When the reaction Mg-O + NH3 → Mg-NH2 + H-O of one molecule with one Mg-O bond in amorphous MgSiO3 (at one 2.09 Å bond picked as typical, with the attacked Mg bonded to 5 O, and the leaving O to 1 Si and 3 Mg at angles of 91°, 95° and 104° to the bond) is calculated with transition-state theory on r2SCAN+rVV10 (remark: not checked against measurements; a learned potential made the glass; other bonds change too; the search is unsure in glasses with a metal; rough, as the saddle's unstable mode wasn't resolved; a higher saddle may lie on the way; no tunnelling or back reaction), the log10 of the rate per bond in s⁻¹ (in equilibrium with the gas at 1 bar, 400 °C) is -14.6 and the log10 of the rate per bond in s⁻¹ (in equilibrium with the gas at 1 bar, 900 °C) is -6.5.

We ran RPBE//r2SCAN+rVV10 on the etch step (*O)SiF3 + CF3(g) → *O• + SiF3(CF3)(g) (CF3• breaking the last Si-O back bond, from the Si side; once the site has reacted with 2 HF) on α-cristobalite SiO2(101) with a surface F concentration of 4.9 × 10¹⁴ atoms/cm² (A_cell = 1.63 nm²) (remark: r2SCAN+rVV10 missed its lab check on barriers; a lower path may exist; semilocal DFT tends to lower or remove radicals' barriers) and found that its activation barrier (from the adsorbed state) is 2.22 eV, its transition-state energy (relative to the separated reactants) is 2.37 eV, its reverse barrier (from the adsorbed products) is 0.34 eV and its overall barrier (largest rise from any state to a later one, desorption included) is 2.37 eV.

When O dopant on the Si lattice site at the Shockley partial with 90° between its line and Burgers vector in cubic elemental silicon (No. 227) (Burgers vector 1/6⟨112⟩, line along ⟨110⟩, glide plane (111), core structure: glide set, with the double-period reconstruction, one defect per 15.4 Å of line) is calculated with HSE06 on r2SCAN geometries (remark: the same calculation in r2SCAN missed its lab check), the binding energy to the dislocation (positive if they attract, Fermi level 0.09 eV above the valence band) is 2.15 eV and the binding energy to the dislocation (positive if they attract, Fermi level 0.97 eV above the valence band) is 1.99 eV.

We ran CCSD(T)//ωB97X-D3(BJ) on the gas-phase ion-pair formation e⁻ + BMe2(NHtBu) → BMe(NHtBu)⁺ + CH3⁻ + e⁻ (remark: not checked against measurements) and found that its thermochemical threshold energy at 0 K is 9.83 eV.

When an ordered monolayer of the phosphonic acid C10H6F17O3P (R-PO(OH)2 → RPO3H* + ½ H2, R = 1H,1H,2H,2H-perfluorodecyl) on bare WC(0001), ending in W (packing density 2.73 molecules/nm², 1 per supercell) is calculated with rev-vdW-DF2 (remark: this kind of calculation missed its lab check; such tilts were far too large), the tilt of the tails from the surface normal is 48 degrees.

When an O atom (bonded to 2 In and 2 Ga; 3.15 Å from the defect) at an O vacancy (charge 0; the missing O was bonded to 2 In and 1 Ga; nearest metals Ga at 1.5 Å, In at 1.9 Å, In at 2.4 Å, In at 3.2 Å and Ga at 3.3 Å) in a-InGaO (In:Ga = 2:1) is calculated with DFT-r2SCAN (remark: not checked against measurements; a learned potential made the glass; with the core hole its sign may differ), the initial-state O 1s binding-energy shift (relative to its element's mean in the defect-free film) is 0.09 eV and the initial-state O 1s binding-energy shift (relative to the same atom without the defect) is -0.16 eV.

We ran HSE06 ΔSCF on r2SCAN+rVV10 geometries on a C atom (in C8H23N2Si; bonded to 2 H, N and C; one of 4 alike) of reacted SiH2(NEt2)2 (turned into C8H23N2Si (with H from the slab, on Ga and O)) on a-InGaZnO4 (6.9 OH/nm²) (θ = 0.43 nm⁻²) (remark: its lab check passed, but had no case like this; one small patch, and a learned potential made the glass; the surface is metastable, as it has a lower form; other products may be lower) and found that its core-level C 1s binding energy (from the vacuum level of the adsorbate-free surface, calibrated to one measured line) is 290.83 eV.

When Co_Ti in rutile titanium(IV) oxide (No. 136) (charge +1, spin 1, about C1 symmetry, nucleus: O with 3 Ti at 1.87 to 2.01 Å, 2.79 Å from the atom with the most spin) is calculated with DFT-HSE06 (remark: this charge is never the stable one), the net p spin on the atom (in its PAW sphere) is 0.016 electrons.

We ran BEEF-vdW on rev-vdW-DF2 geometries on an ordered monolayer of the alcohol C10H5F17O (R-OH → RO* + ½ H2, R = 1H,1H,2H,2H-perfluorodecyl) on clean Ru(0001) (packing density 2.27 molecules/nm², 1 per supercell) (remark: this kind of calculation missed its lab check; such changes were mostly too negative) and found that its change in work function on coating is 0.06 eV.

We ran rev-vdW-DF2//r2SCAN+rVV10 on the reaction N(surface) + 3 HBr(g) → 3 Br(surface) + NH3(g) on GaN(10-10), starting from the clean surface, with 4.1 N per nm² each exchanged for 3 Br (0.99 nm² slab cell) (remark: not checked against measurements; a rebuilt layer, which a real surface needn't reach) and found that its mean reaction energy (from zero up to this coverage) is -3.29 eV and its mean reaction energy (from 3.0 per nm² up to this coverage) is -2.27 eV.

We ran ωB97M-V/C-PCM//B3LYP-D4 on the aqueous cleavage of the Si-H bond of Si(SiH3)3-H (a cluster model of silicon) by OH⁻ (no further explicit waters, etchant at 1 mol/L, associative path) (remark: this method missed its lab check; with so few waters the separated reactants lie too high, so the etchant seems too reactive) and found that its Gibbs energy of the reactant complex relative to the separated reactants (25 °C) is 20.4 kJ/mol, its Gibbs energy of the intermediate relative to the separated reactants (adduct, 25 °C) is -50.8 kJ/mol, its Gibbs energy of the second transition state relative to the separated reactants (Si-H breaks and H transfer, 25 °C) is -6.4 kJ/mol and its Gibbs energy of the product complex relative to the separated reactants (25 °C) is -93.1 kJ/mol.

When the aqueous equilibrium [Sn(C2H4NO2)(OH)3(H2O)] + C2H5NO2 ⇌ [Sn(C2H4NO2)2(OH)2] + 2 H2O (ligand, in any protonation state: glycinate) is calculated with ωB97M-V/SMD//B3LYP-D4 with 12 explicit outer waters plus a DLPNO-CCSD(T) correction found without them (remark: not checked against measurements, and ωB97M-V/SMD's mean absolute error on binding constants is 2.5 log units), the log10 of the equilibrium constant at 25 °C is 0.6.